DFT results

Formula & Symmetry & Case & Functional & Result \\
\hline
ordered InP$_{0.5}$As$_{0.5}$ & P3m1, #156 & - & HSE06 & density of states within about 0.4 eV of the Fermi level 0.274 states/eV per atom \\
Ru$_2$PtGa$_3$ & - & film with its surfaces parallel to the (010) planes, about 13 Å thick ({110} on the underlying cubic axes), with Fe for the outermost Ru & LDA & net magnetic moment 0.33 μB per atom \\